Computed values

With PBEsol, we obtain for lutetium dodecaboride (Fm-3m) (in the NpB<sub>12</sub> lattice) an average nearest-neighbor distance ⟨d<sub>NN</sub>⟩ of 1.778 angstrom and an average nearest-neighbor distance at the 24-coordinate Lu site of 2.755 angstrom.
With r2SCAN, we obtain for Ti3C2As (P63/mmc) (-3% biaxial strain in the (10-10) plane) a cell volume per atom of 11.8 Å³ per atom.
With PBEsol, we obtain for CaAl<sub>2</sub>Te<sub>4</sub> (I422) a hole effective mass (harmonic mean over directions) of 0.273 m0, a Hill shear modulus of 16.47 GPa, a modulus of elasticity (Hill average) of 41.96 GPa, an elastic constant C<sub>11</sub> of 39.11 GPa and an elastic constant C<sub>12</sub> of 26.57 GPa.
Calculations on In<sub>4</sub>AlN<sub>2</sub>As<sub>3</sub> (Cm) with r2SCAN yield a cell volume per atom of 21.9 Å³ per atom.
Calculations on Ca<sub>2</sub>BiNbO<sub>6</sub> (C2/m) ([010] axis strained uniaxially by -2%) with SevenNet-0 (machine-learned potential) yield an E<sub>strain</sub> of 2.515 meV/atom and an applied uniaxial stress (σ > 0 for tension) of -2.793 GPa.
Calculations on Hf<sub>3</sub>Zr<sub>3</sub>GeSi<sub>2</sub> (P-62m) (+1.5% (11-20) biaxial strain) with HSE06 yield a cell volume per atom of 19.9 Å³ per atom.
With SevenNet-0 (machine-learned potential), we obtain for Hg<sub>4</sub>SeS<sub>3</sub> (Cmmm) a cell volume per atom of 22.5 Å³ per atom.
With PET-OMat-S (machine-learned potential), we obtain for GdAg<sub>2</sub>Zn (C2/c) a cell volume per atom of 20.9 Å³ per atom.
With MACE-MPA-0 (machine-learned potential), we obtain for TaPtSi (Pnma) (+1.5% biaxial strain in the (001) plane) a cell volume per atom of 15.3 Å³ per atom.
With HSE06, we obtain for In<sub>3</sub>Ga<sub>4</sub>P<sub>6</sub>As (R3m) ((0001) biaxial strain, ε<sub>∥</sub> = +3%, ε<sub>⊥</sub> = 0) a calculated bandgap energy of 1.13 eV.
Calculations on C<sub>12</sub>H<sub>30</sub>I<sub>4</sub>N<sub>2</sub> (C2/m) (pressure: 6 GPa) with HSE06 (remark: doubtful) yield a hole effective mass (harmonic mean over directions) of 2.022 m0.
Calculations on TiNb<sub>4</sub>Mo (F-43m) with RPA@r²SCAN yield a ΔE<sub>f</sub> of 0.26 eV atom⁻¹.